the ZrTe (11-20) [P-6m2]/Sb2Te3 (0001) [R-3m] interface was studied in r2SCAN+rVV10 (remark: this method failed a lab check: work of separation), where its work of separation equals 0.954 J m-2. Within r2SCAN+rVV10, F-43m ErAuSn(110) on Pnma Sb2S3(100) is found to have a work of separation of 1.34 J m-2, a shortest nearest-neighbor distance across the interface of 2.56 angstrom and an interfacial dipole shift of -0.441 eV. the Pd2Si (0001) [P-62m]/Ni (111) [Fm-3m] interface was studied in r2SCAN+rVV10, where its work of separation equals 3.54 J m-2, its shortest nearest-neighbor distance across the interface equals 2.43 angstrom and its ΔΦ (film relative to the substrate) equals -0.447 eV. the InGaP2 (100) [P-4m2] [zincblende (110)]/BaHfN2 (001) [P4/nmm] interface was studied in r2SCAN+rVV10, where its work of separation equals 0.590 J m-2, its shortest nearest-neighbor distance across the interface equals 2.24 angstrom and its interfacial dipole shift equals 2.10 eV. the Mg2SiO4 (101) [Pnma]/MoTe2 (0001) [P63/mmc] interface, coincidence cell 2 was studied in r2SCAN+rVV10, where its work of separation equals 0.472 J m-2, its shortest nearest-neighbor distance across the interface equals 2.97 angstrom and its interfacial dipole shift equals -0.193 eV. Pnma HfSi(001) on Fm-3m Au(110), fit 4 was studied in r2SCAN+rVV10, where its work of separation equals 2.97 J m-2, its shortest nearest-neighbor distance across the interface equals 2.35 angstrom and its ΔΦ (film relative to the substrate) equals -1.18 eV. Within r2SCAN+rVV10, P-3m1 PtSe2(0001) on P21/c La2SiO5(10-1) (remark: this method failed a lab check: work of separation) is found to have a work of separation of 0.386 J m-2. the CuAlO2 (10-10) [P63/mmc]/CaSe (100) [Fm-3m] interface was studied in r2SCAN+rVV10, where its work of separation equals 0.469 J m-2, its shortest nearest-neighbor distance across the interface equals 2.48 angstrom and its interfacial dipole shift equals 0.0669 eV. Within r2SCAN+rVV10, the TiN (100) [Fm-3m]/CuBSe2 (110) [I-42d] interface (remark: this method failed a lab check: work of separation) is found to have a work of separation of 0.519 J m-2. Within r2SCAN+rVV10, the TbAs (100) [Fm-3m]/CaMg2Bi2 (0001) [P-3m1] interface (remark: this method failed a lab check: work of separation) is found to have a work of separation of 1.01 J m-2. Cmcm YSi(010) on I23 Bi12GeO20(110) was studied in r2SCAN+rVV10 (remark: this method failed a lab check: work of separation), where its work of separation equals 2.21 J m-2. P-4m2 CdZnTe2(001) [zincblende (100)] on P4mm PbTiO3(100) was studied in r2SCAN+rVV10, where its work of separation equals 0.632 J m-2, its shortest nearest-neighbor distance across the interface equals 2.05 angstrom and its interfacial dipole shift equals 1.07 eV. the HfO2 (101) [P42/nmc]/ZrO2 (101) [P42/nmc] interface was studied in r2SCAN+rVV10, where its work of separation equals 3.09 J m-2, its shortest nearest-neighbor distance across the interface equals 2.06 angstrom and its interfacial dipole shift equals 0.108 eV. the CoGa (110) [Pm-3m]/VN (100) [Fm-3m] interface was studied in r2SCAN+rVV10, where its work of separation equals 1.80 J m-2, its shortest nearest-neighbor distance across the interface equals 1.89 angstrom and its ΔΦ (film relative to the substrate) equals 1.22 eV. the BaMg2Bi2 (0001) [P-3m1]/WS2 (0001) [P63/mmc] interface was studied in r2SCAN+rVV10, where its work of separation equals 0.394 J m-2, its shortest nearest-neighbor distance across the interface equals 2.80 angstrom and its interfacial dipole shift equals -0.206 eV. Within r2SCAN+rVV10, the PbTiO3 (100) [Pm-3m]/WSe2 (0001) [P63/mmc] interface is found to have a work of separation of 0.505 J m-2 and a shortest nearest-neighbor distance across the interface of 2.94 angstrom.